According to PBEsol, Bi<sub>2</sub>CN<sub>2</sub>O<sub>2</sub> (P6<sub>3</sub>/mmc, no. 194) has a C13 of 87.72 GPa, a C33 of 177.4 GPa, a C44 of 16.96 GPa, a Hill-averaged Poisson ratio of 0.387, a longitudinal acoustic velocity (polycrystalline average) of 4.322 km s⁻¹ and a transverse acoustic velocity v<sub>T</sub> in polycrystalline form of 1.854 km s⁻¹.
According to MVS, Ga<sub>5</sub>N<sub>3</sub>P<sub>2</sub> (R3m, no. 160) has an average DOS within approximately ±0.2 eV of the Fermi level of 0.038 states/eV per atom.
According to HSE06, SmNaSe<sub>2</sub> (R-3m, no. 166) has a computed E<sub>gap</sub> of 0.00 eV.
According to N12-SX, SbAs3Se6 (P21/m) has a computed E<sub>gap</sub> of 0.95 eV.